DFT results

Calculations on the gas-phase dissociation SeCl(OMe)⁻ → Se(OMe)⁻ + Cl with ωB97M-V//ωB97X-D3(BJ) (remark: not checked against measurements) yield a ΔE$_{diss}$(0 K) of 2.52 eV. Calculations on gaseous butyrolactone (name: γ-butyrolactone) with ωB97M-V//ωB97X-D3(BJ) yield an ionisation energy (vertical) of 10.26 eV and an AIE of 9.90 eV. Calculations on an O atom (bonded to 2 In and 2 Zn; 3.07 Å from the defect) at interstitial H (charge +1; as a hydroxyl; nearest metals In at 2.5 Å, Zn at 2.6 Å, In at 2.8 Å, In at 2.8 Å and Zn at 2.8 Å) in a-In–Ga–Zn–O with cation ratio In:Ga:Zn = 3:1:1 with HSE06 on r2SCAN geometries (remark: such values missed their lab check; a learned potential made the glass; includes a lasting rearrangement of the glass) yield an electric quadrupole coupling constant C_Q of the O-17 nucleus of 3.57 MHz. With LDA, we obtain for wurtzite GaN with 16.7% B on the cation sublattice ((0001) epitaxial film, -2% biaxial strain, alloy modeled by one Ga$_{40}$B$_{8}$N$_{48}$ SQS) (remark: the same calculation in r2SCAN+rVV10 missed its lab check) an ordinary component of the high-frequency dielectric tensor, E ⊥ c of 5.47 and an out-of-plane optical dielectric constant (parallel to c) of 5.94.